{"compound": "monoclinic tellurium trioxide", "space_group": "C2, No. 5", "system": "(100) surface", "method": "r2SCAN meta-GGA", "surface energy [J/m²]": 0.43}
{"compound": "cubic V4SiS8", "space_group": "F-43m, No. 216", "system": "(210) surface", "method": "r2SCAN meta-GGA", "surface energy [J/m²]": 0.52}
{"compound": "monoclinic Mn-Pd-Pt compound Mn5PdPt4", "space_group": "C2/m, No. 12", "system": "(010) surface", "method": "r2SCAN meta-GGA", "surface energy [J/m²]": 2.00}
{"compound": "tetragonal W-Re compound WRe3", "space_group": "P42/mmc, No. 131", "system": "(102) surface", "method": "r2SCAN meta-GGA", "surface energy [J/m²]": 3.29}
{"compound": "TlAg2IO6", "space_group": "R-3", "system": "(10-14) surface", "method": "r2SCAN+rVV10", "surface energy [J/m²]": 0.94}
{"compound": "Sc3Ti12MnC16", "space_group": "Im-3m", "system": "(100) surface", "method": "r2SCAN meta-GGA", "surface energy [J/m²]": 1.65}
{"compound": "tetragonal Ta3P (tantalum phosphide)", "space_group": "P42/n, No. 86", "system": "(120) surface", "method": "r2SCAN meta-GGA", "surface energy [J/m²]": 2.61}
{"compound": "rhombohedral ScGaAl2O6 (scandium gallium aluminum oxide)", "space_group": "R3, No. 146", "system": "(2-1-13) surface", "method": "r2SCAN meta-GGA", "surface energy [J/m²]": 1.65}
{"compound": "orthorhombic SrTh2H6 (strontium thorium hydride)", "space_group": "Immm, No. 71", "system": "(051) surface", "method": "r2SCAN meta-GGA", "surface energy [J/m²]": 0.94}
{"compound": "triclinic HfY3La3SrO12", "space_group": "P1, No. 1", "system": "(001) surface", "method": "r2SCAN meta-GGA", "remark": "may be polar", "surface energy [J/m²]": 1.31}
{"compound": "1T-cobalt ditelluride", "system": "(0001) surface, ISPIN = 1", "method": "r2SCAN+D4", "surface energy [J/m²]": 0.31}
{"compound": "L12 triiron aluminide", "system": "(110) surface", "method": "r2SCAN meta-GGA", "surface energy [J/m²]": 2.44}
{"compound": "CoPd5Si2", "space_group": "P21/m", "system": "(010) surface", "method": "r2SCAN meta-GGA", "surface energy [J/m²]": 1.67}
{"compound": "orthorhombic Sc-Nb-Mn-Be compound ScNb3Mn4Be4", "space_group": "Pmm2, No. 25", "system": "(011) surface", "method": "r2SCAN meta-GGA", "surface energy [J/m²]": 2.15}
{"compound": "hexagonal W-Co compound WCo3", "space_group": "P-6m2, No. 187", "system": "(10-11) surface", "method": "r2SCAN meta-GGA", "surface energy [J/m²]": 2.24}
{"compound": "cubic LAO", "system": "(110) surface", "method": "r2SCAN meta-GGA", "surface energy [J/m²]": 1.65}